Calculated properties

Q: What does LAK on r2SCAN geometries give for a Ga atom (neighbours O at 1.86, 1.88, 2.14, 2.14 and 2.33 Å; nearest metal Ga at 2.68 Å; 3.41 Å from the defect) at an O vacancy holding one H (charge 0; as H on metal; the missing O was bonded to 2 Ga; nearest metals Ga at 1.8 Å, Ga at 2.5 Å, Zn at 2.7 Å, Ga at 2.8 Å and Zn at 3.0 Å) in amorphous oxide with a metal composition of In:Ga:Zn = 1:4:1 (remark: a learned potential made the glass; this form is never the stable one in HSE06)?
A: The s-projected atomic spin population (PAW sphere) is 0.028 electrons, the p-electron spin moment of the atom within its PAW sphere is 0.026 electrons and the on-site d spin population (PAW sphere) is 0.014 electrons.

Task: estimate the HSE06-D3(BJ)//r2SCAN+rVV10 result for the etch step (*Si)SiF3 + HF(g) → *SiH + SiF4(g) (HF breaking the last Si-Si back bond; once the site has reacted with 2 F2) on F-terminated Si(110) (one F per surface Si atom) (in-plane cell area of 1.25 nm²) (remark: not checked against measurements; may include the relief of strain in an etched pit).
Answer: net energy change from isolated reactants to isolated products -2.44 eV, relative energy of the adsorbed product state (separated reactants = 0) -2.63 eV and E$_{des}$ of the gaseous product 0.19 eV

Q: What does transition-state theory on ωB97M-V//r2SCAN+rVV10 give for the reaction O-H* + HfCp(OMe)3 → O-Hf(OMe)3* + CpH (HfCp(OMe)3 = (cyclopentadienyl)trimethoxohafnium) on OH-terminated amorphous HfO$_2$ (6.7 OH nm⁻²) (supercell area 1.19 nm², p$_{gas}$ = 10 Pa) (remark: r2SCAN+rVV10 missed its lab check on sticking probabilities; one patch of a glass that a learned potential made; with estimated vibrations)?
A: The log₁₀ of the net reaction rate per surface site (s⁻¹) at 150 °C, side reactions ignored is -3.3, the log₁₀ of the net reaction rate per surface site (s⁻¹) at 250 °C, side reactions ignored is 0.0, the log₁₀ of the net reaction rate per surface site (s⁻¹) at 350 °C, side reactions ignored is 2.2 and the log₁₀ of the net reaction rate per surface site (s⁻¹) at 450 °C, side reactions ignored is 3.1.

Task: estimate the PBEsol result for the W impurity on the (111) surface of Cu [No. 225] (unreconstructed vicinal (557), A-type steps, 12.4 Å terraces, W substituting for a surface-layer Cu atom at the step foot, one per 7.6 Å of step length).
Answer: magnetic moment on the W atom 0.0 Bohr magnetons

Q: What does ωB97X-D3(BJ) give for the gas-phase oxidative addition Pt(CH3)2(cod) + CH4 → PtH(CH3)3(cod) (cod: 1,5-cyclooctadiene)?
A: The q$_{Hirshfeld}$(Pt) in the first reactant is 0.36 e, the bond distance d(C–H) (reactant 2, reacting bond) is 1.10 angstrom, the Mayer bond order of the reacting C-H bond in the second reactant is 1.00 and the Hirshfeld charge on C in the second reactant is -0.17 e.

Q: What does BEEF-vdW on rescaled rev-vdW-DF2 geometries give for Ni in place of one Sc atom 0.2 Å below the Al/Sc-terminated Al3Sc(111) surface (remark: the same calculation in rev-vdW-DF2 missed its lab check on pure metals)?
A: The substitution energy E$_{sub}$ (Ni from FM bulk Ni, Sc to bulk Sc) is 1.33 eV and the E$_{seg}$ (vs. equivalent site 4.9 Å deep, negative when this site is preferred) is -0.53 eV.

Q: What does r2SCAN-D4//PBE0-D3(BJ) give for the gas-phase reaction Ge2H6 → GeH2(GeH3) + H?
A: The bond dissociation enthalpy (BDE) at 298 K is 333.1 kJ/mol.

Task: estimate the HISS result for a substitutional nitrogen impurity (N_O) in low-density (5.24 g cm⁻³) amorphous InGaZnO$_4$ (O site originally coordinated by two Ga at 1.81 and 1.86 Å and one Zn at 2.00 Å) (remark: a learned potential made the glass; not checked against measurements, and a related check on crystals missed; one site in one model).
Answer: reaction energy E$_r$ for occupying the vacant O site from ½N$_2$ (charge state going from 0 to -1, electron chemical potential at the CBM, negative if downhill) 0.49 eV and reaction energy E$_r$ for occupying the vacant O site from ½N$_2$ (charge state going from +2 to -1, electron chemical potential at the CBM, negative if downhill) -1.22 eV

Task: estimate the transition-state theory on optB88-vdW//r2SCAN+rVV10 result for H2 adsorbed on noncrystalline SiO$_2$ having OH at an areal density of 4.1 per nm², plus the surface species produced by O-H* + Ru(PhEt)(Et-chd) → O-Ru(PhEt)(Et-chd·H)* (supercell area 1.45 nm², p$_{gas}$ = 10 Pa) (remark: not checked against measurements; one patch of a glass that a learned potential made; the precursor's own reaction is doubtful; the slab has a lower form).
Answer: log10 of the fractional coverage of physisorbed or chemisorbed intact molecules in equilibrium with the gas at 250 °C, not counting reactions -7.7

Task: estimate the HSE06 on r2SCAN+rVV10 geometries result for a free-standing GeO$_2$(001) thin film (rutile, P42/mnm, 3 cation layers) (unpassivated, symmetry enforced) (remark: not checked against measurements; keeps its phase only while its symmetry is held; the k-mesh can miss a band edge).
Answer: ionisation energy I (mean of top and bottom faces) 8.03 eV, mean of the top- and bottom-surface EAs 5.67 eV and calculated electronic band gap (counting any surface states) 2.36 eV

Q: What does CCSD(T)//ωB97X-D3(BJ) give for the gas-phase dissociative ionization e⁻ + cod → C8H11⁺ (SMILES [CH]1/C=C\CC/C=C\C1) + H + 2 e⁻ (parent molecule: 1,5-cyclooctadiene)?
A: The thermochemical reaction threshold ΔE(0 K) is 10.49 eV.

Task: estimate the r2SCAN-D4/SMD//B3LYP-D4 with no outer waters result for the aqueous conversion of [Zn(SO4)(H2O)5] (octahedral, singlet, ligand bound by 1 sulfuryl O) to [Zn(SO4)(H2O)4] (trigonal bipyramidal, singlet, ligand bound by 1 sulfuryl O) (balanced by liquid water; ligand, in any protonation state: sulfate) (remark: not checked against measurements).
Answer: standard free energy change ΔG° at 25 °C 10.9 kJ/mol

Task: estimate the RPBE result for W_6 cluster on the clean Ti-terminated TiN(111) surface (minimum-energy configuration found, non-reacted with the surface) (remark: the same calculation in r2SCAN+rVV10 missed its lab check; a larger cell may hold a lower, longer shape; the program warned about an electronic state; the slab's magnetism may be an artefact).
Answer: energy per atom to break the cluster up completely into isolated adatoms on the surface 1.30 eV and energy cost of splitting off one atom as an isolated adatom 1.76 eV

Q: What does B2GP-PLYP-D3(BJ)//ωB97X-D3(BJ) give for the gas-phase ion-pair formation e⁻ + Ta(NMe2)5 → Ta(NMe2)4⁺ + NMe2⁻ + e⁻ (remark: not checked against measurements)?
A: The thermochemical reaction threshold ΔE(0 K) is 6.73 eV.

Q: What does optB88-vdW//rev-vdW-DF2 give for CCHCH(C)O on Ir(211) (remark: the same calculation in rev-vdW-DF2 missed its lab check)?
A: The formation energy (gas-phase references: CH$_4$, H$_2$O, H$_2$) is 4.75 eV.

Q: What does rev-vdW-DF2//r2SCAN+rVV10 give for a full inhibitor layer of diethyl disulfide (bound by Et2S2 → 2 C2H5S*) on bare Mo(110) (1.54 nm² cell, 2.6 molecules per nm²) (remark: r2SCAN+rVV10 missed its lab check on layers' densities and losses)?
A: The average reaction energy per molecule is -4.98 eV and the reaction energy of re-inserting the least stable molecule into the layer is -4.24 eV.